Calculated properties

formula  system  method  remark  result
low quartz (silica)  B<sub>Si</sub>–V<sub>O</sub> pair, net spin 0 μB at charge +1 and 1 μB at charge 0, in a metastable form at charge +1  hybrid DFT (HSE06)  other motions may carry the capture; the carrier changes its orbital on the way; such barriers missed their lab check, and real ones can be far lower  Marcus capture barrier (electron capture at charge +1) 0.26 eV
beta-silicon nitride  V<sub>Si</sub>, net spin 0 μB at charge -2 and 1 μB at charge -3  DD-r2SCAN  a lower electronic state was found; other motions may carry the capture; one vibration describes it poorly; such barriers missed their lab check, and real ones can be far lower  Marcus capture barrier (hole capture at charge -3) 0.01 eV